Computed values

Within PBEsol, rhombohedral Sc₅InYN₇ in R3m, rhombohedral is found to have a formation energy from the elements of -1.68 eV/atom.

rhombohedral H₄PbNCl₃ in R3, rhombohedral was studied in LDA (remark: doubtful: it includes the strain energy of another functional's geometry), where its formation energy from the elements equals -0.96 eV/atom.

Within rVV10, monoclinic Ge₂Bi₂Te₃Se₃ in Cm, monoclinic is found to have a formation energy from the elements of -0.22 eV/atom.

Within r2SCAN, tetragonal CuAl₃As₂Te₂ in P4̄m2, tetragonal is found to have a formation energy from the elements of -0.51 eV/atom.